First-principles data

| Formula | Symmetry | System | experiment | Functional | Static k value |
|---|---|---|---|---|---|
| calcium metagermanate perovskite | Pnma | uniaxially strained by +0.5% along [001] | CaGeO3 (perovskite, Pnma): static permittivity = 25 (approximate, decompressed high-pressure phase, infrared reflectivity) | r2SCAN+D3(BJ) | 17.6 |